Simulation summary

DFT-r2SCAN gives an In atom (bonded to 6 O; 2.92 Å from the defect) at an O vacancy holding two H (charge +2; as one H on metal and a hydroxyl; the missing O was bonded to 2 In and 1 Ga; nearest metals Ga at 1.9 Å, In at 2.3 Å, In at 2.3 Å, Ga at 3.6 Å and In at 3.7 Å) in amorphous In-Ga-O with In:Ga = 1:1 (remark: such values missed their lab check, which had only other elements; a learned potential made the glass) a quadrupole coupling C_Q of ¹¹⁵In of -195 MHz and a field-gradient asymmetry η of 0.32.
ωB97M-V//r²SCAN+rVV10 gives H2 adsorbed on non-crystalline Al₂O₃ with 7.2 OH groups per square nanometre and Ru(EtCp) grafted onto O by reaction of 1,1′-diethylruthenocene with a surface O-H group (EtCpH eliminated) (A = 1.11 nm² per cell) (remark: not checked against measurements; one patch of a glass that a learned potential made; the adsorbed molecule has a nearly broken bond; the slab has a lower form) a molecular adsorption energy (negative if bound) of -0.21 eV.
r²SCAN+rVV10 gives a surface O atom (bonded to 2 Si; 2.7 Å below the surface's top heavy atom; one of 4 alike) of α-cristobalite SiO2(101) with 2.4 OSiMe3 and 2.4 OH per nm² (remark: one of several forms of this termination) a shortest bond length O-Si of 1.61 Å and a longest bond length O-Si of 1.67 Å.
PBEsol ΔSCF on r²SCAN+rVV10 geometries gives a Mo atom (in Cl2Mo; bonded to 2 Cl, and to 4 Ru of the surface) of the adsorbed product of the step MoCl3* → MoCl2* + Cl* (earlier: MoCl5 dissociates at its bond to Cl, then the fragment gives Cl to the face) on bare (0001)-oriented ruthenium surface (θ = 0.99 nm⁻²) (remark: not checked against measurements; the product may have lower forms; less sure for a transition metal in a compound) a core-level Mo 3d5/2 binding-energy shift (relative to Mo bonded to 6 C in gaseous hexacarbonylmolybdenum, after adding the adsorbate-free surface's work function) of -1.58 eV.
DFT (LDA) gives polar orthorhombic (Pca21) HfO2 with La on 12.5% of the cation sites and F on 6.25% of the anion sites (stress-free, one quasi-random Hf28La4O60F4 cell, uniform polarization reversal with oxygen crossing the cation planes, through Pbcm) (remark: not checked against measurements) a switching barrier of 150.0 meV per formula unit, an energy of the reversed state relative to the start, with the dopants left in place of 20.2 meV per formula unit and a spontaneous polarization (half the charge switched along c) of 65.5 μC/cm².
LAK on r²SCAN geometries predicts that an O atom (bonded to 2 In and 1 Zn at 1.91 to 2.10 Å) in low-density amorphous InGaZnO₄ (4.75 g/cm³) (defect-free, melt-quenched sample 8) (remark: such values missed their lab check; a learned potential made the glass) has a quadrupole coupling C_Q of ¹⁷O of 3.46 MHz.
optB88-vdW//r²SCAN+rVV10 gives the reaction [C3H4F3S]* + MoCl5 → Cl* + [C3H4F3S]MoCl4 at a full inhibitor layer of CF3C2H4SH (bound by CF3C2H4SH + NH2* → C3H4SF3* + NH3; 3.4 per nm²), less one molecule per cell, on amorphous Si₃N₄ surface with 4.3 NH₂ nm⁻² and 4.3 NH nm⁻² (A = 1.16 nm² per cell) (remark: not checked against measurements; its edge-sharing tetrahedra may be unusually reactive; one patch of a glass that a learned potential made; the reference layer relaxed to a lower form; the slab has a lower form) a transition-state energy (relative to the separated reactants) of -0.11 eV, an activation barrier (from the adsorbed state) of 1.12 eV, a reaction energy (from the separated reactants to the adsorbed products) of -1.32 eV and a reaction energy (from the separated reactants to the separated products) of -0.04 eV.
r²SCAN+rVV10 gives PhSH adsorbed on hydroxylated monoclinic HfO2(-111), with 2.3 terminal OH and 2.3 bridging OH per nm² (intact molecule, surface coverage 0.76 nm^-2) a shortest bond from adsorbate S to surface Hf of 2.88 Å, a shortest hydrogen bond (S-H···O, from the adsorbate's H to the acceptor) of 1.74 Å and a largest change in S-H bond length on adsorption of 0.049 Å.